Computed values

## SrAu8Bi3 [R3m]
r2SCAN results
intraband plasma frequency: 2.43 eV
√⟨v_F²⟩: 4.28 ×10⁵ m/s
electrical resistivity times electron MFP: 38.6 ×10⁻¹⁶ Ω m²
plasma frequency along the direction where it is lowest: 2.34 eV
highest plasma frequency ωp in any direction: 2.59 eV
ρ0λ along the best axis: 38.2 ×10⁻¹⁶ Ω m²